Computed values

MgScAu$_{2}$, thin film exposing the (110) face, ca. 9 Å thick, outermost gold exchanged for silver by r²SCAN => electronic density of states near the Fermi level (within about 0.2 eV) 0.571 states/eV per atom
In$_{2}$S$_{2}$Se (C2/c) by LDA => electronic density of states near the Fermi level (within about 0.2 eV) 0.137 states/eV per atom